First-principles data

Compound; Symmetry; Theory; Refractive index perpendicular to the c axis at 589 nm; Refractive index for 589 nm light polarised parallel to the c-axis
AgPuCl6; R-3; r2SCAN+rVV10 shifted to the HSE06 gap; 2.08; 2.31